First-principles data

Ga2SbS4 (I4/m), +2.4% biaxial strain in the (001) plane
functional: PBEsol
volume: 23.4 A^3/atom